Computed values

Calculations on Ba2ScO3F (space group P4/nmm) with DFT (PBEsol) yield a Θ_D (elastic) of 363.0 K. Calculations on monoclinic TiRhCu (space group C2/c) (+1.5% biaxial strain parallel to (010)) with DFT (r2SCAN) yield a V/N of 14 Å^3/atom. Calculations on monoclinic Cd3In3P3Se2S (space group Cm) (at 0.5 gigapascals) with DFT (PBEsol) yield a theoretical band gap of 0.6 eV. With r2SCAN-L, we obtain for Cd6S4TeSe (space group Cm) a hole effective mass (harmonic mean over directions) of 0.362 m_0 and a ΔE_mix vs. Cmc21 Cd3S2Se and Cmc21 Cd3S2Te of 3.226 meV/atom. Calculations on rhombohedral Ge3Sn5 (space group R3m) with DFT (r2SCAN) yield an enthalpy of formation of 0.1 eV per atom. With hybrid DFT (HSE06), we obtain for Hf2GaSb3 (space group P-4m2) (on the lattice of Hf2SnSb3) a theoretical band gap of 0.0 eV. Calculations on ZnTe (at 2 gigapascals) with DFT (PBEsol) yield a theoretical band gap of 1.4 eV. In experiments on ZnTe (F-43m) at ambient pressure, the band gap is 2.26 eV (298 K). Calculations on trigonal GaGeSb (space group P-3m1) with hybrid DFT (HSE06) yield an enthalpy of formation of -0.1 eV per atom. Calculations on tetragonal Fe2Co3Pt (space group P4mm) with hybrid DFT (HSE06) (remark: doubtful: the cell isn't fully relaxed) yield an enthalpy of formation of -0.3 eV per atom. Calculations on Mg2SiO4 (space group Cmc21) with DFT (PBEsol) yield a static dielectric constant of 16. Measurements on Mg2SiO4 (forsterite, orthorhombic, Pnma) find a static permittivity of 6.2. With DFT (r2SCAN), we obtain for trigonal NaMgAgF6 (space group P312) (at the lattice parameters of NaMgCuF6) (remark: doubtful: the cells may be in different spin or electronic states, so their differences needn't come from the stated change; without LO-TO splitting) a maximum zone-center phonon frequency (no LO-TO splitting) of 498 cm^-1. Calculations on orthorhombic FrCs3Br4 (space group Cmmm) (-0.75% biaxial strain parallel to (010)) with DFT (PBEsol) (remark: without LO-TO splitting) yield a maximum zone-center phonon frequency (no LO-TO splitting) of 86 cm^-1. Calculations on Na4In2PSb (space group Amm2) with MS1 (remark: doubtful: it includes the strain energy of another functional's geometry) yield an enthalpy of formation of -0.2 eV per atom. Calculations on rhombohedral PbGe4SiN8 (space group R3m) with SCAN+rVV10 yield a V/N of 10 Å^3/atom. With SevenNet-0 (machine-learned potential), we obtain for PdAg2Sn4 (space group R-3m) (on the lattice of PdCu2Sn4) (remark: without LO-TO splitting) a maximum zone-center phonon frequency (no LO-TO splitting) of 208 cm^-1. With DFT (PBEsol), we obtain for PbO2 (space group C2/m) (at 3 GPa) a theoretical band gap of 0.0 eV. Measurements on PbO2 (β, P42/mnm) at ambient pressure find an optical gap of 1.7 eV.